r2SCAN with HSE06 band edges run on ordered MgSe₀.₅S₀.₅ in R3̄m, substitutional F on the Se site (FSe) finished: trap level E_t − E_v (+/0) = 2.88 eV, trap depth E_c − E_t (+/0) = 0.02 eV
r²SCAN run on bixbyite diindium trioxide in Ia3̄, Ga-Zn pair (GaIn–ZnIn) (remark: the host may rearrange around Ga_In–Zn_In(+1)) finished: trap level E_t − E_v (+/0) = 0.06 eV
HSE run on RbNaS in P4/nmm, substitutional F on the S site (FS) finished: trap level E_t − E_v (+/0) = 2.88 eV, trap depth E_c − E_t (+/0) = 0.59 eV
r2SCAN+rVV10 with HSE06 band edges run on Pt2SnS6 in C2/m, interstitial H finished: trap level E_t − E_v (+/0) = 1.24 eV, trap depth E_c − E_t (+/0) = 0.69 eV, trap level E_t − E_v (0/-) = 1.33 eV, trap depth E_c − E_t (0/-) = 0.59 eV
r2SCAN with HSE06 band edges run on Bi₃In₄S₁₀ in P1̄, substitutional As on the S site (AsS), site 2i at 0.37 0.52 0.9 finished: trap level E_t − E_v (3+/-) = 0.51 eV, trap depth E_c − E_t (3+/-) = 1.07 eV
HSE run on rock-salt strontium monoselenide, substitutional Y on the Sr site (YSr) (remark: further charges may be stable) finished: trap level E_t − E_v (+/0) = 3.02 eV, trap depth E_c − E_t (+/0) = 0.05 eV
DD-RSH-CAM run on Cu₂Ga₂Se₃S in C2, missing S atom (VS) finished: trap level E_t − E_v (-/2-) = 1.76 eV, trap depth E_c − E_t (-/2-) = 0.32 eV
DD-RSH-CAM run on Cu₂ZnSnSeS₃ in P1, substitutional N on the Se site (NSe) finished: trap level E_t − E_v (0/-) = 1.12 eV, trap depth E_c − E_t (0/-) = 0.43 eV
DD-RSH-CAM run on Mg₂HgTe₃ in Cc, substitutional Al on the Mg site (AlMg), site 4a at 0 0.08 0 finished: trap level E_t − E_v (+/-) = 2.33 eV, trap depth E_c − E_t (+/-) = 0.23 eV
DD-RSH-CAM run on Sc2S3 in C2/m, interstitial S (remark: further charges may be stable) finished: trap level E_t − E_v (2+/0) = 0.44 eV, trap depth E_c − E_t (2+/0) = 1.85 eV
HSE run on ZnWO4 in P2/c, W vacancy finished: trap level E_t − E_v (2+/+) = 1.26 eV, trap depth E_c − E_t (2+/+) = 3.12 eV, trap level E_t − E_v (-/2-) = 2.34 eV, trap depth E_c − E_t (-/2-) = 2.05 eV, trap level E_t − E_v (2-/3-) = 3.43 eV, trap depth E_c − E_t (2-/3-) = 0.95 eV
r2SCAN with HSE06 band edges run on Y₂O₂(O₂) in C2/m, substitutional Cl on the O site (ClO), site 4i at 0.41 0 0.56 finished: trap level E_t − E_v (+/0) = 2.08 eV, trap depth E_c − E_t (+/0) = 3.66 eV, trap level E_t − E_v (0/-) = 2.61 eV, trap depth E_c − E_t (0/-) = 3.13 eV
r2SCAN with HSE06 band edges run on gamma-calcium orthosilicate in Pnma, missing O atom (VO), site 8d at 0.16 0.56 0.3 (remark: further charges may be stable) finished: trap level E_t − E_v (2+/+) = 3.23 eV, trap depth E_c − E_t (2+/+) = 2.69 eV, trap level E_t − E_v (+/0) = 3.25 eV, trap depth E_c − E_t (+/0) = 2.68 eV
HSE run on YScO₃ (yttrium orthoscandate) in P6₃cm, substitutional N on the O site (NO), site 4b at 1/3 2/3 0.25 finished: trap level E_t − E_v (3+/2+) = 0.80 eV, trap depth E_c − E_t (3+/2+) = 4.07 eV, trap level E_t − E_v (0/-) = 2.05 eV, trap depth E_c − E_t (0/-) = 2.83 eV
HSE run on Ag₂HgGeS₄ in Pc, substitutional Al on the Ge site (AlGe) finished: trap level E_t − E_v (+/0) = 0.04 eV, trap depth E_c − E_t (+/0) = 1.50 eV, trap level E_t − E_v (0/-) = 0.06 eV, trap depth E_c − E_t (0/-) = 1.48 eV
PBE0 run on beta-gallium sesquioxide in C2/m, In-vacancy pair (InGa–VGa) (remark: In_Ga–v_Ga can rearrange into a lower defect) finished: trap level E_t − E_v (0/-) = 1.56 eV, trap level E_t − E_v (-/2-) = 2.51 eV